When N on O's site in Ca2(Se2O5)(SeO3) (space group P-1) (site 2i at 0.25 0.07 0.96) is calculated with HSE06, the transition level above valence band (+3/+2) is 0.57 eV, the transition level below conduction band (+3/+2) is 4.35 eV, the transition level above valence band (+2/+1) is 1.14 eV, the transition level below conduction band (+2/+1) is 3.78 eV, the transition level above valence band (+1/-1) is 2.10 eV and the transition level below conduction band (+1/-1) is 2.82 eV.
We ran r2SCAN with HSE06 band edges on Cl substituting for O in Mg2BO3F (space group No. 62) (site 4c at 0.03 0.25 0.86) and found that its transition level above valence band (+1/-1) is 4.78 eV and its transition level below conduction band (+1/-1) is 1.76 eV.
We ran r2SCAN on N substituting for As complexed with O substituting for As in cubic GaAs (remark: the host may rearrange around N_As–O_As(-1)) and found that its transition level above valence band (+1/-1) is 0.64 eV.
We ran DD-RSH-CAM on a native Ga interstitial in Ga2SrO4 (space group No. 14) and found that its transition level above valence band (+3/+1) is 4.54 eV and its transition level below conduction band (+3/+1) is 2.39 eV.
We ran r2SCAN with HSE06 band edges on Cr substituting for Y in YRbO2 (space group No. 166) and found that its transition level above valence band (0/-1) is 4.28 eV and its transition level below conduction band (0/-1) is 0.88 eV.
We ran DD-RSH-CAM on Sn on In's site in Ag2In2Te3S (space group C2) and found that its transition level above valence band (+1/0) is 1.14 eV, its transition level below conduction band (+1/0) is 0.18 eV, its transition level above valence band (0/-1) is 1.24 eV and its transition level below conduction band (0/-1) is 0.08 eV.
When a native Ga interstitial in GaIn3O6 (space group No. 148) is calculated with r2SCAN with HSE06 band edges (remark: further charges may be stable), the transition level above valence band (+3/+2) is 2.79 eV, the transition level below conduction band (+3/+2) is 0.21 eV, the transition level above valence band (+2/+1) is 2.90 eV, the transition level below conduction band (+2/+1) is 0.09 eV, the transition level above valence band (+1/0) is 2.97 eV and the transition level below conduction band (+1/0) is 0.02 eV.
We ran r2SCAN with HSE06 band edges on Al substituting for Zn in Zn2Ge2As3P (space group No. 5) and found that its transition level above valence band (+1/0) is 1.34 eV and its transition level below conduction band (+1/0) is 0.01 eV.
When Ni substituting for Bi in sillenite Bi12SiO20 is calculated with HSE06, the transition level above valence band (0/-1) is 0.65 eV, the transition level below conduction band (0/-1) is 2.96 eV, the transition level above valence band (-1/-2) is 3.21 eV and the transition level below conduction band (-1/-2) is 0.40 eV.
When Al substituting for Si in X1-Lu2SiO5 is calculated with HSE06 (remark: further charges may be stable), the transition level above valence band (0/-1) is 0.95 eV and the transition level below conduction band (0/-1) is 5.39 eV.
We ran HSE06 on Ca substituting for Hf complexed with Nb substituting for Hf in monoclinic HfO2 (space group No. 14) (remark: the host may rearrange around Ca_Hf–Nb_Hf(+1)) and found that its transition level above valence band (+1/-1) is 0.96 eV and its transition level below conduction band (+1/-1) is 4.73 eV.
We ran r2SCAN+rVV10 with HSE06 band edges on Ta substituting for Mo in 3R-MoTe2 and found that its transition level above valence band (0/-1) is 0.08 eV and its transition level below conduction band (0/-1) is 1.17 eV.
When Pr substituting for Mg in clinoenstatite (MgSiO3) (space group No. 14) (site 4e at 0.24 0.01 0.46) is calculated with HSE06 (remark: 4f levels left out), the transition level above valence band (+1/-1) is 5.77 eV and the transition level below conduction band (+1/-1) is 0.96 eV.
We ran HSE06 on a Ga monovacancy in Ga2InTe3 (space group No. 12) (site 4i at 0.24 0 0.29) (remark: further charges may be stable) and found that its transition level above valence band (0/-1) is 0.05 eV, its transition level below conduction band (0/-1) is 1.56 eV, its transition level above valence band (-1/-3) is 1.49 eV and its transition level below conduction band (-1/-3) is 0.13 eV.
When a H interstitial in AgIrS2O8 (space group No. 12) is calculated with HSE06, the transition level above valence band (+1/0) is 1.98 eV, the transition level below conduction band (+1/0) is 1.64 eV, the transition level above valence band (0/-1) is 2.27 eV and the transition level below conduction band (0/-1) is 1.35 eV.
We ran r2SCAN+rVV10 with HSE06 band edges on V on W's site in 2H-WS2 (space group P63/mmc) and found that its transition level above valence band (0/-1) is 0.09 eV and its transition level below conduction band (0/-1) is 1.48 eV.
We ran r2SCAN+rVV10 with HSE06 band edges on Se on the Ge site in gamma-Sr2GeSe4 and found that its transition level above valence band (+2/+1) is 0.83 eV, its transition level below conduction band (+2/+1) is 1.87 eV, its transition level above valence band (+1/0) is 0.91 eV, its transition level below conduction band (+1/0) is 1.80 eV, its transition level above valence band (0/-1) is 1.82 eV and its transition level below conduction band (0/-1) is 0.88 eV.
When As substituting for Se in MoCu2Se4 (space group No. 111) is calculated with HSE06, the transition level above valence band (0/-1) is 0.85 eV and the transition level below conduction band (0/-1) is 0.50 eV.
When As on Ge's site in SrMgGe (space group Pnma) is calculated with HSE06 (remark: further charges may be stable), the transition level above valence band (+1/0) is 0.39 eV and the transition level below conduction band (+1/0) is 0.00 eV.
When Ba on Y's site in BaYCuSe3 (space group Cmcm) is calculated with HSE06, the transition level above valence band (0/-1) is 0.04 eV and the transition level below conduction band (0/-1) is 1.74 eV.
When S on the Sn site in SnMg2S4 (space group No. 62) is calculated with HSE06, the transition level above valence band (+2/0) is 1.52 eV, the transition level below conduction band (+2/0) is 1.72 eV, the transition level above valence band (0/-1) is 2.03 eV, the transition level below conduction band (0/-1) is 1.22 eV, the transition level above valence band (-1/-2) is 2.30 eV and the transition level below conduction band (-1/-2) is 0.95 eV.
When Sn substituting for In in AlIn3N4 (space group No. 8) (site 2a at 0.49 0 0.49) is calculated with DD-RSH-CAM, the transition level above valence band (+1/0) is 1.52 eV and the transition level below conduction band (+1/0) is 0.01 eV.
We ran DD-RSH-CAM on a Fe interstitial in 4H-SiC (remark: further charges may be stable) and found that its transition level above valence band (+1/-1) is 3.18 eV and its transition level below conduction band (+1/-1) is 0.18 eV.
When Te on Ca's site in Ca3TeO6 (space group P21/c) (site 2a at 0 0 0) is calculated with HSE06, the transition level above valence band (+4/+2) is 1.66 eV, the transition level below conduction band (+4/+2) is 3.79 eV, the transition level above valence band (+2/0) is 3.56 eV, the transition level below conduction band (+2/0) is 1.90 eV, the transition level above valence band (0/-2) is 3.81 eV and the transition level below conduction band (0/-2) is 1.65 eV.